DFT results

1. NbVMn4 (F-43m), double counting: fixed, bands: r2scan, kelvin: 600: r2SCAN+DMFT at 600 K with a fixed double counting, paramagnetic paramagnet's gap by DMFT 0.0 eV, mass enhancement by DMFT 1.36, electronic heat capacity coefficient γ by DMFT, per formula unit 28.8 mJ/(mol K²), paramagnet's largest lasting local moment along one axis by DMFT 0.32 μB, largest instantaneous local moment along one axis by DMFT 1.95 μB
2. Sr₂NiO₄ (I4/mmm): r2SCAN+U largest atomic moment 0.85 μB, magnetisation 0.00 T, size of the spin polarisation at Fermi level 100 %, lead of parallel spins over the best other order 9.3 meV per magnetic atom
3. Co₂GaTaS₆ (R3̄m): r2SCAN+rVV10 volume 16.7 Å³ per atom
4. Pb2F3 (P4/mmm): r2SCAN+rVV10 formation energy -2.30 eV per atom
5. Ga₂TeS (P6₃mc): r2SCAN+rVV10 magnetic moment 0.00 μB per atom
6. low-temperature orthorhombic lanthanum cuprate: r2SCAN magnetic moment 0.00 μB per atom
7. CaGaSb₂ (Pmc2₁): r2SCAN volume 29.7 Å³ per atom
8. HfZnSi₂ (P2/m): r2SCAN formation energy -0.40 eV per atom
9. La₂Zn₃P₄ (Pmn2₁): r2SCAN+rVV10 formation energy -0.98 eV per atom
10. MnFeO₂(OH) (P1̄): r2SCAN+U+rVV10 formation energy -1.58 eV per atom
11. Fe₉O₁₄ (P1̄): r2SCAN+U bulk modulus 194 GPa
12. MgTi3C2 (P63/mmc): r2SCAN formation energy -0.72 eV per atom
13. RbSmGaH7 (P2/c): r2SCAN (remark: 4f levels left out) computed band gap 1.13 eV
14. Cs2CuNbS4 (Imm2), (110) surface: r2SCAN surface energy 0.12 J/m²
15. Pt3HgCd2 (Cmcm): HSE06 computed band gap 0.00 eV
16. FeRh₃Bi₁₂(32̄1̄2) (R3̄), without spin polarization: LDA surface energy 0.85 J/m²
17. ZnScO (I4/mmm): r2SCAN density 4.76 g/cm³, energy above competing phases 333 meV/atom, cohesive energy 4.75 eV/atom, states at Fermi level 0.44 per eV per atom
18. CaCl₂ (calcium chloride) (Fm3̄m): HSE06 computed least direct gap 6.29 eV; vs experimental value: CaCl2 (Pnnm): band gap = 10.5 eV (single crystal, XPS and quantum yield)
19. V5Mn2Zn3 (P4/mmm), no spin: r2SCAN density 7.27 g/cm³, cohesive energy 3.49 eV/atom, states at Fermi level 0.59 per eV per atom
20. SnMoN₂ (Pmn2₁): r2SCAN+rVV10 density 7.20 g/cm³, cohesive energy 5.05 eV/atom, states at Fermi level 0.149 per eV per atom
21. Si₃As₂Se₃ (P4̄): r2SCAN+rVV10 density 4.25 g/cm³, energy above competing phases 59 meV/atom, cohesive energy 3.86 eV/atom
22. CsInO₂ (I4̄2d): HSE06 computed least direct gap 3.41 eV
23. Cr₂Hg₂C (P3̄m1): r2SCAN magnetic moment 0.00 μB per atom
24. LaScSnO5 (Pnma): r2SCAN+rVV10 volume 14.1 Å³ per atom